Calculated properties

A neutral vacant Al site (Va_Al) (next to 2 As and 2 P) in Al₂B₄PAs₅ in Cm, no. 8 (supercell size: 36 atoms) was studied in DD-RSH-CAM (remark: doubtful), where its total magnetic moment per cell equals 0.000 μ_B and its maximum site-projected spin moment equals 0.000 μ_B.

Within HSE06, the (10-10) Ca₂RhZn₃ surface in P6₃/mmc, no. 194 (4.6 Å thick film) is found to have a N(E) within ~0.2 eV of E_F of 0.469 states/eV per atom.

Within PBEsol, MgHgSi2P4 in I-4 is found to have an electron effective mass m* of 0.27 m0.

HfCo₄Ga₃ in P4/mmm, no. 123 was studied in PBEsol, where its reflectance (589 nm) equals 52.12 %, its refractive index at a wavelength of 589 nm equals 3.420, its 589 nm extinction coefficient equals 3.005, its refractive index at a wavelength of 193 nm equals 1.974 and its 193 nm extinction coefficient equals 2.351.